[r²SCAN+rVV10] Na adatom on suspended single-layer 1H-MoS₂ with a single Nb_Mo substitution, at the transition state for passing through: nearest-neighbour Na–S distance = 2.46 Å, energy cost of deforming the sheet = 3.20 eV